Simulation summary

| crystal | space group | system | functional | remark | result |
|---|---|---|---|---|---|
| Ti3HfCN3 | P4/mmm | neutral Hf on the Ti site (HfTi) (next to 6 N), cell size N_atoms = 32 | PBE | - | N(E) within ~0.4 eV of EF 0.378 states/eV per atom |
| ScTaSe2Te2 | P3m1 | - | PBE+D3(BJ) | - | N(E) within ~0.4 eV of EF 0.541 states/eV per atom |
| 3R-niobium(IV) sulfide | - | - | r2SCAN+rVV10 | doubtful | N(E) within ~0.4 eV of EF 0.661 states/eV per atom |
| MgRuN2 | R3m | neutral interstitial H (H_i), cell size N_atoms = 28 | r2SCAN | - | N(E) within ~0.4 eV of EF 0.412 states/eV per atom |
| Al2Pd3 | I4/mmm | neutral interstitial O (O_i), cell size N_atoms = 25 | r2SCAN | - | N(E) within ~0.4 eV of EF 0.310 states/eV per atom |
| AgPtCu | P3m1 | Au substituting for Pt, 25% Au | r2SCAN | - | N(E) within ~0.4 eV of EF 0.367 states/eV per atom |
| Ti2HfCN2 | P-3m1 | Mo on the Ti site (MoTi), substituted fraction x = 1/8 | WC | - | N(E) within ~0.4 eV of EF 0.299 states/eV per atom |
| Zr4CN3 | Pmmm | neutral N vacancy (site 1 of 2), 32-atom cell | PBE | - | N(E) within ~0.4 eV of EF 0.325 states/eV per atom |
| TiMoTe4 | P-6m2 | - | LDA | - | N(E) within ~0.4 eV of EF 0.443 states/eV per atom |
| CoNi3Si8 | Cmmm | Li on the Ni site (LiNi) (site 1 of 2), substituted fraction x = 1/6 | revPBE | - | N(E) within ~0.4 eV of EF 0.240 states/eV per atom |
| In2CN | R-3m | neutral N-site vacancy (VN), cell size N_atoms = 28 | PW91 | - | N(E) within ~0.4 eV of EF 0.365 states/eV per atom |
| Si4Ge3C | P-43m | - | LDA | - | N(E) within ~0.4 eV of EF 0.090 states/eV per atom; energy relative to the composition-weighted average of SiC and SiGe in their F-43m forms 259.1 meV/atom |
| GaAl5N3As3 | P3m1 | Hg substituting for Al (site 5 of 5), 20% Hg | PBE+D3 | - | N(E) within ~0.4 eV of EF 0.169 states/eV per atom |
| NbTaCo6 | P4/mmm | - | PBE | - | N(E) within ~0.4 eV of EF 1.027 states/eV per atom |
| Ge4Si3C3 | Cm | - | GFN1-xTB (tight binding) | - | N(E) within ~0.4 eV of EF 0.185 states/eV per atom |
| MAX-phase Zr2InN | - | Mo on the Zr site (MoZr), substituted fraction x = 1/16 | r2SCAN | - | N(E) within ~0.4 eV of EF 0.412 states/eV per atom |
| Ta2Mo2Se5S3 | - | isolated sheet | r2SCAN | - | N(E) within ~0.4 eV of EF 0.431 states/eV per atom |
| CoNi2Si6 | Immm | - | AM05 | - | N(E) within ~0.4 eV of EF 0.170 states/eV per atom |
| Ta3Nb3As2P4 | Cm | Hf on the Ta site (HfTa) (site 2 of 3), 16.7% Hf doping | PBE | - | N(E) within ~0.4 eV of EF 0.289 states/eV per atom |
| TiTa2NbC4 | R3m | - | r2SCAN | - | N(E) within ~0.4 eV of EF 0.308 states/eV per atom |
| SrAlSi | P-6m2 | - | r2SCAN | - | N(E) within ~0.4 eV of EF 0.366 states/eV per atom |
| HfZrN2 | P-3m1 | Bi substituting for Hf, 1 in 8 | rev-vdW-DF2 | - | N(E) within ~0.4 eV of EF 0.260 states/eV per atom |
| PtPdSi | I-4m2 | neutral Pt on the Si site (PtSi), 24-atom supercell at +3% (001) epitaxial strain | PBE | - | N(E) within ~0.4 eV of EF 0.427 states/eV per atom |
| RhPt | R-3m | neutral Pt on the Rh site (PtRh), cell size N_atoms = 32 | rSCAN | - | N(E) within ~0.4 eV of EF 1.496 states/eV per atom |